Simulation summary

| compound | method | remark | n at 1550 nm |
|---|---|---|---|
| a-GeSbTe (atomic ratio Ge:Sb:Te = 17:39:44) | r2SCAN with HSE06's shift | a learned potential made the glass | 5.377 |